Calculated properties

A complex of an arsenic antisite on the gallium site and boron substituting for gallium in GaAs (defect charge +2, Cs point symmetry) was studied in PBEsol at r2SCAN's lattice, where its mean distance from B to 4 As neighbours (for the defect's B, 64-site cell, one k-point) equals 2.165 Å.